Simulation summary

In<sub>2</sub>GaAlN<sub>4</sub> (#44) ((001)-plane biaxial strain: +2%, cell clamped out of plane) was studied in DFT-PBEsol, where its strain energy per atom equals 9.487 meV per atom and its ⟨σ<sub>∥</sub>⟩ (tension positive) equals 5.705 GPa.
Pt<sub>2</sub>Sn<sub>3</sub> (#11) (biaxially strained by +1.5% in the (010) plane) was studied in CHGNet 0.3.0 (machine-learned potential), where its strain energy per atom equals 0.520 meV per atom and its ⟨σ<sub>∥</sub>⟩ (tension positive) equals 0.279 GPa.
ZrRuCo<sub>4</sub> (#216) (biaxially strained by -1% in the (001) plane) was studied in SevenNet-0 (machine-learned potential), where its strain energy per atom equals 1.699 meV per atom and its ⟨σ<sub>∥</sub>⟩ (tension positive) equals -2.168 GPa.
In5P2Sb3 (Immm) (+1.12% shear strain between [100] and [001]) was studied in PET-MAD-S 1.6 (machine-learned potential), where its strain energy per atom equals 0.356 meV per atom and its shear component of the stress tensor equals 0.427 GPa.
Au (uniaxial [110] strain of -2.4%) was studied in EAM (force field), where its strain energy per atom equals 2.697 meV per atom and its applied uniaxial stress (σ > 0 for tension) equals -2.224 GPa.
6H-SiC (+5.4% shear, axes [11-20] and [1-100]) was studied in PET-OMAD-S (machine-learned potential), where its strain energy per atom equals 16.63 meV per atom and its shear component of the stress tensor equals 9.569 GPa.
MgY<sub>2</sub>Ni<sub>9</sub> (#160) (biaxially strained by +0.75% in the (10-10) plane) was studied in DFT-r2SCAN (remark: doubtful), where its strain energy per atom equals 1.151 meV per atom and its ⟨σ<sub>∥</sub>⟩ (tension positive) equals 1.789 GPa.
Within SevenNet-l3i5 (machine-learned potential), Rb<sub>2</sub>Na<sub>2</sub>Pb<sub>4</sub>SbAs<sub>3</sub> (#8) (biaxially strained by +1% in the (001) plane) is found to have a strain energy per atom of 0.634 meV per atom and a ⟨σ<sub>∥</sub>⟩ (tension positive) of 0.287 GPa.
IrCu<sub>4</sub>Ag (#156) (uniaxial [11-20] strain of +3%) was studied in DFT (LDA), where its strain energy per atom equals 5.279 meV per atom and its applied uniaxial stress (σ > 0 for tension) equals 4.549 GPa.
HfZrIr2Co2In2 (P-4m2) (-2.4% biaxial strain in the (001) plane) was studied in SevenNet-0 (machine-learned potential), where its strain energy per atom equals 2.703 meV per atom and its ⟨σ<sub>∥</sub>⟩ (tension positive) equals -1.182 GPa.
Ga<sub>2</sub>Al<sub>2</sub>N<sub>3</sub>P (#8) (uniaxial [001] strain of -2%) was studied in DFT-r2SCAN, where its strain energy per atom equals 3.552 meV per atom and its applied uniaxial stress (σ > 0 for tension) equals -4.313 GPa.
CdPb<sub>4</sub>Se<sub>5</sub> (#139) (biaxially strained by -1% in the (110) plane) was studied in MACE-MPA-0 (machine-learned potential), where its strain energy per atom equals 1.998 meV per atom and its ⟨σ<sub>∥</sub>⟩ (tension positive) equals -1.130 GPa.
Hg<sub>3</sub>ZnS<sub>2</sub>Te<sub>2</sub> (#156) (biaxially strained by +1.2% in the (0001) plane) was studied in DFT (LDA), where its strain energy per atom equals 1.936 meV per atom and its ⟨σ<sub>∥</sub>⟩ (tension positive) equals 1.089 GPa.
Within SevenNet-l3i5 (machine-learned potential), rock-salt YN (#225) (+2.25% shear, axes [001] and [110]) is found to have a strain energy per atom of 2.635 meV per atom and a shear component of the stress tensor of 2.519 GPa.
Within PET-OMAD-S (machine-learned potential), BaMg<sub>2</sub>Si<sub>2</sub>O<sub>7</sub> (#15) (uniaxial [100] strain of -1%) is found to have a strain energy per atom of 0.312 meV per atom and an applied uniaxial stress (σ > 0 for tension) of -0.755 GPa.
Within SevenNet-0 (machine-learned potential), Fe<sub>6</sub>Pt<sub>5</sub>Ni (#71) (biaxially strained by -1% in the (100) plane) is found to have a strain energy per atom of 1.397 meV per atom and a ⟨σ<sub>∥</sub>⟩ (tension positive) of -1.699 GPa.